First-principles data

wurtzite AlN, (Zn_Al–Mg_Al) defect complex, lowest-energy configuration for each charge state by r2SCAN (remark: the spin is unsure; one charge would lose its carrier to a band; not checked against measurements) => trap level Et − Ev (+/0) -0.07 eV, pressure dependence of the (+1/0) level above EV, d(ET − EV)/dP -3 meV/GPa, pressure dependence of the (+1/0) level depth below EC, d(EC − ET)/dP 45 meV/GPa